Compound	Space group	Functional	Average bond length from Hf to its 12 closest atoms [Å]
Y3Hf	No. 44	PBEsol	3.397
ordered Hf0.5Zr0.5Al3	No. 63	r2SCAN	2.889